Calculated properties

Compound & System & Theory & Remark & Result \\
\hline
hydroxylated α-cristobalite SiO2(101) (single silanols, 4.9 OH/nm²) & band of the antisymmetric C-H stretch of CH3 bonded to O (6 modes per cell) at the reacting site after the step Hf-O-H* + Ti(OMe)4 → Hf-O-Ti(OMe)3* + MeOH (earlier: HfCl4 binds at O-H and loses Cl as HCl, then H2O replaces the grafted group's Cl with OH, releasing HCl (three times)), cell area 1.6 nm² & r2SCAN+rVV10 & such values missed their lab check in r2SCAN+rVV10; the product may have lower forms & ω_harm (intensity-weighted mean) 3080 cm⁻¹; 0→1 transition wavenumber (Morse oscillator estimate) 2947 cm⁻¹; harmonic wavenumber after deuteration (H → D) 2285 cm⁻¹ \\
hydroxylated monoclinic HfO2(001), with 7.6 bridging OH per nm² & band of the O-H stretch of hydrogen-bonded OH bonded to two Hf (the higher in wavenumber of 2 such; one mode per cell) at the reacting site after the step O-H* + O-HfCl3* → (O)2HfCl2* + HCl (earlier: HfCl4 binds at O-H and loses Cl as HCl; one surface proton had also moved), 1.1 nm² cell & r2SCAN+rVV10 & the product may have lower forms & average bond length for the stretching mode 0.985 Å; Cartesian interatomic force constant along the bond 38.8 eV/Å²; H···O hydrogen-bond length 1.88 Å \\